Calculated properties

| formula | symmetry | theory | λ |
|---|---|---|---|
| Ho2CBi | P63/mmc | linear response in PBEsol | 0.54 |
| Ni5GaP | P4/mmm | linear response in PBEsol | 0.08 |
| L12 titanium trialuminide | Pm-3m | linear response in r²SCAN | 0.33 |
| Ti6AuIn | Pm-3 | linear response in PBEsol | 0.50 |
| Na2PdH5 (sodium palladium hydride) | P4/mmm | linear response in PBEsol | 0.18 |
| Ti2NbB2 (titanium niobium boride) | P4/mbm | linear response in PBEsol | 0.56 |
| Ac-Pd-Pt compound Ac2PdPt | Amm2 | linear response in PBEsol | 0.33 |
| Th-Au-Pb compound ThAu2Pb | Fm-3m | linear response in PBEsol | 0.41 |
| D019 trititanium aluminide | - | linear response in PBEsol | 0.20 |
| hafnium monohydride | P42/mmc | linear response in PBEsol | 0.32 |
| ThSi2 | I41/amd | linear response in PBEsol | 0.60 |
| KCu2As2 (potassium copper arsenide) | I4/mmm | linear response in PBEsol | 0.34 |
| BaSr2 | I4/mmm | linear response in PBEsol | 0.21 |
| Sc-Ru-Zn compound Sc2RuZn3 | R-3m | linear response in PBEsol | 0.41 |
| SnTa2Se4 (tin tantalum selenide) | R-3m | linear response in PBEsol | 1.13 |
| antiperovskite InTi3C | Pm-3m | linear response in r²SCAN | 0.29 |
| NiAs-type cobalt monoantimonide | P63/mmc | linear response in PBEsol | 0.26 |
| LiMgPtSb (lithium magnesium platinum antimonide) | F-43m | linear response in PBEsol | 0.20 |
| KRh2As2 (potassium rhodium arsenide) | I4/mmm | linear response in PBEsol | 0.26 |
| Hf-Zr-Cu compound HfZrCu | I4mm | linear response in r²SCAN | 0.36 |
| ZrTiN2 (zirconium titanium nitride) | R-3m | linear response in r²SCAN | 0.82 |
| Sc3ZrIn2N2 (scandium zirconium indium nitride) | P3m1 | linear response in PBEsol | 0.30 |
| Tc2BeSi2 (technetium beryllium silicide) | I4/mmm | linear response in r²SCAN | 1.56 |
| CaYTl2 | Fm-3m | linear response in PBEsol | 0.48 |